Compound & Space group & Case & Method & Remark & Substitution energy E_sub [eV] \\
\hline
Mg3ZnO4 & P-43m & Ga substituting for Zn, 1 in 4 & BLYP & doubtful: it includes the strain energy of another functional's geometry & 0.78 \\